GGA-PBE gives HfTi4N5 (space group Immm) (at 2 GPa) a density of electronic states g(E) within roughly 0.2 eV on either side of the Fermi level of 0.413 states/eV per atom.
GGA-PBE predicts that CuPt-ordered GaAlAs2 (space group R3m) (at p = 0.5 GPa) has a min. optical phonon freq. at Γ (imag. as negative) of 65.77 1/cm.
GGA-PBE gives LaAgSTe (space group P2_1/c) (+0.8% (010) biaxial strain) a largest La–ligand distance in the first coordination shell of 3.013 Å and an ε⊥ (normal to the (010) plane) of -0.673 %.
GGA-PBEsol gives HfCo4Al8 (space group I4/mmm) (+4.5% biaxial strain parallel to (110), zero out-of-plane strain) a density of electronic states g(E) within roughly 0.4 eV on either side of the Fermi level of 0.665 states/eV per atom, an elastic strain energy of 54.21 meV per atom and an average in-plane stress (tensile positive) of 13.00 GPa.
DFT-LDA predicts that NiAl (space group P2_13) has a calculated bandgap of 0.00 eV. Experiment gives NiAl (CsCl structure, Pm-3m) a band gap of 0 eV (metallic, no gap).
revPBE gives WMoS2Se2 (space group Pm) (-4.5% biaxial strain in the (001) plane) a hole conductivity effective mass (directional harmonic mean) of 1.065 mₑ.
GGA-PBE gives Hf5C2N3 (space group C2/m) (-1.5% (001) biaxial strain) (remark: doubtful) an elastic strain energy of 10.21 meV per atom.
rev-vdW-DF2 predicts that MnNbSe4 (space group P-6m2) has an enthalpy of formation of -0.60 eV/atom.